Task: estimate the RPBE ΔSCF on r2SCAN+rVV10 geometries result for a surface Mo atom (bonded to 2 O and 10 Mo, and to N of the adsorbate; 1.0 Å below the adsorbate-free surface's top heavy atom) beside intact adsorbed Ti(NMe2)4 on O-covered Mo(110) (0.50 ML, threefold sites, 2×1) (coverage 0.89 per nm²) (remark: its lab check passed, but had no case like this; at best metastable, as a reacted form is lower).
Answer: core-level Mo 3d5/2 binding energy (from the Fermi level, calibrated to one measured line) 228.31 eV and core-level Mo 3d5/2 binding-energy shift (relative to the substrate's own line) 0.41 eV

Q: What does r2SCAN ΔSCF on r2SCAN+rVV10 geometries give for a Mo atom (bonded to 6 F, and to O of the surface) of intact adsorbed MoF6 on hydroxyl-terminated beta-Ga2O3 (010) surface carrying 5.8 OH/nm² at terminal sites and 5.8 OH/nm² at bridging sites (coverage 0.73 per nm²) (remark: its lab check passed, but had no case like this; its calibration, in a metal, may not carry over; at best metastable, as a reacted form is lower; a bond of the surface opens; less sure, as electrons probably drifted into a level that the hole pulls down; functionals disagree widely; less sure for a transition metal in a compound)?
A: The core-level Mo 3d5/2 binding energy (from the vacuum level of the adsorbate-free surface, calibrated to one measured line) is 239.97 eV.

Q: What does PBEsol ΔSCF on r2SCAN+rVV10 geometries give for a Mo atom (in Cl4Mo; bonded to 4 Cl, and to O and 2 Ir of the surface) of reacted MoCl5 (split into Cl4Mo (on Ir and O) and Cl (on Ir)) on (2×2)-O_fcc/Ir(111) at θ_O = 0.25 (coverage 0.98 per nm²) (remark: its lab check passed, but had no case like this; its calibration, in a metal, may not carry over; other products may be lower; less sure for a transition metal in a compound)?
A: The core-level Mo 3d5/2 binding energy (from the Fermi level, calibrated to one measured line) is 229.24 eV.